Simulation summary

When the fourth transition structure for aqueous-phase cleavage of Si-Ge in SiF3-Ge(SiH3)3 by OH⁻ ion, as a cluster model of SiGe (3 further explicit waters, etchant at 1 mol/L, associative path; at this point: H transfer) is calculated with B3LYP-D4/C-PCM, the d(Si–Ge) for the bond to the leaving group is 4.322 Å and the unsigned wavenumber of the imaginary mode is 478 1/cm.